[r²SCAN] Ni9AlGe2 (P4/mmm): NN Ni–Ge separation = 2.49 Å, dNN(Ni–Ni) = 2.49 Å, NN Ni–Al separation = 2.50 Å
[r2SCAN+rVV10] RbYSnCl6 (P312): NN Y–Cl separation = 2.64 Å, NN Sn–Cl separation = 2.83 Å, NN Rb–Cl separation = 3.24 Å
[r2SCAN+U] Ca3ErTi4O12 (Pm): NN Ti–O separation = 1.95 Å, NN Er–O separation = 2.24 Å, NN Ca–O separation = 2.32 Å
[r²SCAN] Ca3Ag (Cmcm): NN Ca–Ag separation = 3.12 Å
[r²SCAN] Ca2Cu5Au12 (R-3m): dNN(Cu–Cu) = 2.55 Å, NN Cu–Au separation = 2.58 Å, NN Ca–Au separation = 3.22 Å
[r2SCAN+rVV10] Cs3ScS3 (C2/m): NN Sc–S separation = 2.40 Å, NN Cs–S separation = 3.36 Å
[r2SCAN+rVV10] Tl3CuTe2Se6 (C2/m): NN Cu–Se separation = 2.66 Å, NN Te–Se separation = 2.82 Å, NN Tl–Se separation = 3.15 Å
[r²SCAN] Sc5Ge4 (Pnma): dNN(Ge–Ge) = 2.65 Å, NN Sc–Ge separation = 2.70 Å
[r2SCAN+U] K3Ce2YO6 (C2/m): NN Y–O separation = 2.32 Å, NN Ce–O separation = 2.42 Å, NN K–O separation = 2.79 Å
[r²SCAN] Ba2ReO5 (Pnma): NN Re–O separation = 1.81 Å, NN Ba–O separation = 2.64 Å
[r2SCAN+rVV10] Pb4SnSe5 (R-3m): NN Sn–Se separation = 3.01 Å, NN Pb–Se separation = 3.06 Å
[r2SCAN+rVV10] Ba3Al2P4 (C2/c): NN Al–P separation = 2.40 Å, NN Ba–P separation = 3.16 Å
[r²SCAN] Nb3Fe8Cu (R3m): dNN(Fe–Fe) = 2.40 Å, NN Nb–Fe separation = 2.77 Å, NN Fe–Cu separation = 2.80 Å
[r²SCAN] VNi4Zn (C2/m): dNN(Ni–Ni) = 2.46 Å, NN Ni–Zn separation = 2.50 Å, NN V–Ni separation = 2.50 Å
[r²SCAN] Re2C (P63/mmc): NN Re–C separation = 2.16 Å
[r2SCAN+rVV10] Sr2YInTe5 (Cmc21): NN In–Te separation = 2.71 Å, NN Y–Te separation = 3.00 Å, NN Sr–Te separation = 3.35 Å
[r²SCAN] CuZnAuO4 (Imma): NN Cu–O separation = 1.84 Å, NN Zn–O separation = 1.94 Å, NN Au–O separation = 1.99 Å
[r²SCAN] V2NiPt3 (Pmm2): NN V–Pt separation = 2.55 Å, NN Ni–Pt separation = 2.58 Å, NN V–Ni separation = 2.64 Å
[r²SCAN] Sc2Pd8As (P4/mmm): NN Pd–As separation = 2.50 Å, NN Sc–Pd separation = 2.78 Å, dNN(Pd–Pd) = 2.80 Å
[r²SCAN] Ti6RhIr (Cmmm): NN Ti–Ir separation = 2.71 Å, NN Ti–Rh separation = 2.72 Å, dNN(Ti–Ti) = 2.72 Å
[r2SCAN+rVV10] NaPdNpSe3 (P21/m): NN Pd–Se separation = 2.45 Å, NN Np–Se separation = 2.80 Å, NN Na–Se separation = 3.06 Å
[r²SCAN] Hf2ZrBi (P21/m): NN Zr–Bi separation = 2.98 Å, dNN(Hf–Hf) = 3.01 Å
[r2SCAN+rVV10] BaTh2P3 (P63/mmc): NN Th–P separation = 2.89 Å, NN Ba–P separation = 3.25 Å
[r²SCAN] Mn23B3C3 (R3m): NN Mn–C separation = 2.03 Å, NN Mn–B separation = 2.12 Å, dNN(Mn–Mn) = 2.40 Å